Sc at the Σ7 (321)[-111] symmetric tilt grain boundary in bcc Mo, one solute atom per 0.93 nm² by r²SCAN (remark: not checked against measurements) => free-surface segregation energy, ΔE_seg^FS, relative to substitutional solute in bulk Mo, for the lowest-energy site on either fracture surface (negative = segregation favored) -1.27 eV
Zn at the coincidence interface of Mo(110) with TiN(001), one solute atom per 0.84 nm², matched at 12:10 surface cells, rotated by 26.2°, TiN strained by -1.9% and -4.1% by r²SCAN (remark: not checked against measurements; an idealized interface, with no sites tried inside the TiN; the fracture surfaces are metastable) => ΔE_seg (free surface) for a solute moving from a bulk Mo substitutional site onto the TiN fracture surface, negative if bound 0.75 eV